DFT results

## Al in Fm-3m, randomly placed Ag atoms on Al sites, 2.9 defects per 100 lattice sites
DFT-PBEsol results
rms displacement u_rms of atoms from their lattice sites: 0.01 Å
ε₁,max over all cells, relative to the perfect crystal at equal volume, ±2 points: 0.4 %

## Co1 Si2 in Fm-3m, randomly placed Zn atoms on Co sites, 17% of Co sites, equivalent to 5.8 per 100 total lattice sites
DFT-PBEsol results
rms displacement u_rms of atoms from their lattice sites: 0.10 Å
ε₁,max over all cells, relative to the perfect crystal at equal volume, ±2 points: 0.4 %

## Mo in Im-3m, randomly placed Zr atoms on Mo sites, 3.0 defects per 100 lattice sites
DFT-PBEsol results
rms displacement u_rms of atoms from their lattice sites: 0.03 Å
ε₁,max over all cells, relative to the perfect crystal at equal volume, ±2 points: 0.1 %

## VSi2 in P6222, antisite disorder, long-range order parameter 0.50, where 1 is ordered and 0 random, begun with parallel moments
DFT-PBEsol results
remark: the lattice partly rebuilt itself on relaxing; a cell changed shape, which a film might not allow
rms displacement u_rms of atoms from their lattice sites: 0.43 Å
ε₁,max over all cells, relative to the perfect crystal at equal volume, ±2 points: 4.1 %

## W in Im-3m, randomly placed Pt atoms on W sites, 3.0 per 100 lattice sites
DFT-PBEsol results
rms displacement u_rms of atoms from their lattice sites: 0.03 Å
ε₁,max over all cells, relative to the perfect crystal at equal volume, ±2 points: 0.1 %

## Si1 Ti1 in Pnma, randomly placed Si vacancies, 6.2 per 100 lattice sites, i.e. 12% of the Si sublattice, ferromagnetic initialization
DFT-PBEsol results
remark: relaxed without spin
rms displacement u_rms of atoms from their lattice sites: 0.07 Å
ε₁,max over all cells, relative to the perfect crystal at equal volume, ±2 points: 1.0 %

## Ni1 Si1 in Pnma, randomly placed Al atoms on Si sites, 12% of Si sites, equivalent to 6.2 per 100 total lattice sites
DFT-PBEsol results
rms displacement u_rms of atoms from their lattice sites: 0.08 Å
ε₁,max over all cells, relative to the perfect crystal at equal volume, ±2 points: 1.0 %

## Ta in Im-3m, randomly placed Ru atoms on Ta sites, 3.0 defects per 100 lattice sites
DFT-PBEsol results
rms displacement u_rms of atoms from their lattice sites: 0.03 Å
ε₁,max over all cells, relative to the perfect crystal at equal volume, ±2 points: 0.3 %

## Os1 Si1 in Pm-3m, antisite disorder, LRO parameter η = 0.75 (η = 1 perfectly ordered, η = 0 random), spins initialized parallel
DFT-PBEsol results
remark: the lattice partly rebuilt itself on relaxing; relaxed without spin
rms displacement u_rms of atoms from their lattice sites: 0.35 Å
ε₁,max over all cells, relative to the perfect crystal at equal volume, ±2 points: 2.6 %